DFT results

1. ZnMnO2 in Pna21, (100) surface: r²SCAN adsorption energy of intact NH3 (r²SCAN) -1.12 eV
2. hexagonal Ti4WC4N in P6_3/mmc, isolated Cu solute atom: r²SCAN solution energy of Cu 2.95 eV, enthalpy of solution of Cu at saturation 2.95 eV, Cu-induced volume change per dopant atom 1.4 Å³, ΔH_sol(saturation) − ΔH_sol(elemental reference) 0.00 eV
3. orthorhombic GeSe2 in I2_12_12_1: r2SCAN+rVV10 atomic volume 26.2 Å3/atom
4. orthorhombic Cu2O3 in Fdd2: r²SCAN total magnetic moment per atom 0.00 μ_B/atom
5. trigonal Be2PoTe in P3m1: r2SCAN+rVV10 bulk elastic modulus 56 GPa
6. Sc4ZrN4 in I4/m, interstitial H: r²SCAN interstitial hydrogen binding energy 0.66 eV, lattice volume expansion due to a single hydrogen interstitial -0.5 Å³, net cell magnetic moment change ΔM for one added H atom 0.00 μB
7. monoclinic Co3SbTe3Se2 in P2_1: r²SCAN density 7.67 g cm⁻³, energy relative to competing phases 24 meV/atom, atomization energy per atom 3.39 eV/atom, density of states at the Fermi level 0.25 per eV per atom
8. orthorhombic YAlI6 in Fdd2: r2SCAN+rVV10 atomic volume 39.1 Å3/atom